Computed values

adsorbed H atom on Rh(111); rev-vdW-DF2; shortest interfacial H–Rh bond, adsorbate H to surface Rh 1.84 Å